Computed values

Crystal & Space group & Theory & R2SCAN gap with the coupling [eV] & experiment \\
\hline
SrCu$_{2}$O$_{2}$ & #141 & r2SCAN + SOC & 2.08 & band gap 3.3 eV (tetragonal, direct) \\
SrGa2Si2O8 & P21/c & r2SCAN + SOC & 4.77 & - \\
C14H12BBrN2O2 & C2/m & r2SCAN + SOC & 2.87 & - \\
CsRb$_{5}$Cl$_{6}$ & #12 & r2SCAN + SOC & 5.57 & - \\
SrLaReN$_{4}$ & #11 & r2SCAN + SOC & 2.61 & - \\
Sr2I3Br & C2/m & r2SCAN + SOC & 4.05 & - \\
BaPbGeO$_{4}$ & #19 & r2SCAN + SOC & 3.63 & - \\
Ba$_{3}$CeTh$_{2}$P$_{6}$ & #12 & r2SCAN + SOC & 0.69 & - \\